Simulation summary

amorphous Ga$_{14}$Ge$_{40}$S$_{46}$ (at.%) by r2SCAN+D3 (remark: a learned potential made the glass) → per-atom formation energy -0.282 eV/atom
amorphous As$_{60}$Se$_{40}$ by r2SCAN+D3 (remark: a learned potential made the glass) → per-atom formation energy 0.0274 eV/atom
amorphous Ta37Si35La28 oxynitride with 40% N by r2SCAN (remark: a learned potential made the glass) → per-atom formation energy -2.37 eV/atom
amorphous S$_{60}$Ge$_{40}$ by r2SCAN+D3 (remark: a learned potential made the glass) → per-atom formation energy -0.251 eV/atom
amorphous Ge$_{11.5}$Si$_{11}$As$_{24}$Se$_{53.5}$ (at.%) by r2SCAN+D3 (remark: a learned potential made the glass) → per-atom formation energy -0.168 eV/atom
amorphous As$_{15}$S$_{85}$ (at.%) by r2SCAN+D3 (remark: a learned potential made the glass) → per-atom formation energy 0.0201 eV/atom
amorphous SiO$_2$-TiO$_2$ (molar ratio 94:6) by r2SCAN (remark: a learned potential made the glass) → per-atom formation energy -2.93 eV/atom
amorphous Al57Si43 oxide by r2SCAN (remark: a learned potential made the glass) → per-atom formation energy -3.00 eV/atom